DFT results

With r2SCAN shifted to the HSE06 gap, we obtain for LaYS3 (space group P21/m) a refractive index at 589 nm approximately along c* of 2.73, a refractive index n_b at 589 nm of 2.73 and a refractive index for 589 nm light polarised at an angle of 4° to the a-axis of 2.75. Calculations on La2Cu2Al (space group C2/c) with r2SCAN meta-GGA yield a ΔE_f of -0.29 eV/atom. With HSE06 hybrid DFT, we obtain for NpHCl6 (space group No. 2) a computed E_g^dir of 2.85 eV. Calculations on Mg8Pt2Zn (space group No. 71) with r2SCAN meta-GGA yield a Pt 5d orbital occupancy per atom of 9.5, a Pt 5d-band center vs. E_F (occupied states) of -3.42 eV, a Zn 3d orbital occupancy per atom of 10 and a Zn 3d-band center vs. E_F (occupied states) of -7.46 eV. Calculations on BaLaSn2 (space group No. 63) with r2SCAN meta-GGA yield a DOS at E_F with SOC of 0.48 per eV per atom. With HSE06 hybrid DFT, we obtain for Cs2(N3)Br (space group No. 127) a computed E_g^dir of 5.27 eV and a computed band gap with SOC of 5.27 eV. With HSE06 hybrid DFT, we obtain for Cs4HBr2F (space group No. 10) a computed band gap E_g of 4.30 eV. With r2SCAN shifted to the HSE06 gap, we obtain for RbK3Zn2Pb2 (space group No. 6) a refractive index for 589 nm light polarised at an angle of 26° to the a-axis of 2.85, a refractive index n_b at 589 nm of 4.54 and a refractive index at 43° from [001] at a wavelength of 589 nm of 5.21. With r2SCAN meta-GGA, we obtain for YbTaH7 (space group No. 11) an ε_2^inter(3 eV) of 1.5 and an ε_2^inter(5 eV) of 3.3. With r2SCAN meta-GGA, we obtain for Mg6AgIn2 (space group P-62m) an ε_2^inter(3 eV) of 7.2 and an ε_2^inter(5 eV) of 1.4. Calculations on BaPt4Ga2 (space group No. 136) with r2SCAN meta-GGA yield a size of the Ga NMR quadrupolar coupling C_Q of 44.0 MHz and a highest zero-field quadrupole resonance frequency of the Ga nuclei of 22.3 MHz. Calculations on RbCdIrCl6 (space group No. 149) with r2SCAN+rVV10 yield a bulk modulus K of 22 GPa.